With ωB97M-V/SMD//B3LYP-D4 with 12 explicit outer waters, we obtain for the [CrCl5(H2O)]²⁻ anion in water (octahedral quartet, three unpaired electrons) a total outer-water charge (IAO) of -0.30 e. With ωB97M-V/SMD//B3LYP-D4 with 12 explicit outer waters, we obtain for In(NH2OH)(OH)(H2O)4²⁺ (aq) (octahedral, singlet, ligand bound by 1 O on N, protonated at amine N; ligand, in any protonation state: hydroxylamine) a total outer-water charge (IAO) of 0.65 e. With ωB97M-V/SMD//B3LYP-D4 with 12 explicit outer waters, we obtain for [Ti(C2H4NO2)(OH)3(H2O)] dissolved in water (octahedral, singlet, ligand bound by 1 O on N and 1 carbonyl O, protonated at amide N; ligand, in any protonation state: acetohydroxamate) a total outer-water charge (IAO) of 0.07 e. With ωB97M-V/SMD//B3LYP-D4 with 12 explicit outer waters, we obtain for Ca(NH3)(H2O)7²⁺ (aq) (square antiprismatic, singlet) a total outer-water charge (IAO) of 0.47 e. With ωB97M-V/SMD//B3LYP-D4 with 12 explicit outer waters, we obtain for [VOF2(OH)(H2O)2] dissolved in water (S = 0 state in an octahedral environment) (remark: a species may have a lower form) a total outer-water charge (IAO) of 0.21 e. With ωB97M-V/SMD//B3LYP-D4 with 12 explicit outer waters, we obtain for the [Hf(C2H4NO2)(OH)5]²⁻ anion in water (pentagonal bipyramidal, singlet, ligand bound by 1 amine N and 1 carboxyl O; ligand, in any protonation state: glycinate) a total outer-water charge (IAO) of -0.91 e. With ωB97M-V/SMD//B3LYP-D4 with 12 explicit outer waters, we obtain for the aqueous species Ag(H2O)4⁺ (T-4 geometry, singlet spin state) a total outer-water charge (IAO) of 0.33 e. With ωB97M-V/SMD//B3LYP-D4 with 12 explicit outer waters, we obtain for [Ag(C6H4N3)(H2O)] dissolved in water (linear, singlet, ligand bound by 1 ring N; ligand, in any protonation state: benzotriazole) a total outer-water charge (IAO) of -0.03 e. Calculations on [Ta(NCS)(OH)4(H2O)] dissolved in water (octahedral, singlet, ligand bound by 1 N; ligand, in any protonation state: thiocyanate) with ωB97M-V/SMD//B3LYP-D4 with 12 explicit outer waters yield a total outer-water charge (IAO) of 0.21 e. Calculations on [Si(C6H5O2)2(OH)2] dissolved in water (tetrahedral, singlet, ligand bound by 2 phenolic O, protonated at phenolic O ×2; ligand, in any protonation state: catecholate) with ωB97M-V/SMD//B3LYP-D4 with 12 explicit outer waters yield a total outer-water charge (IAO) of 0.12 e. Calculations on aqueous [PbCl2(H2O)] (trigonal pyramidal, singlet) with ωB97M-V/SMD//B3LYP-D4 with 12 explicit outer waters yield a total outer-water charge (IAO) of -0.02 e. With ωB97M-V/SMD//B3LYP-D4 with 12 explicit outer waters, we obtain for aqueous [Sn(NO3)(OH)3(H2O)2] (octahedral, singlet, ligand bound by 1 O; ligand, in any protonation state: nitrate) a total outer-water charge (IAO) of 0.09 e.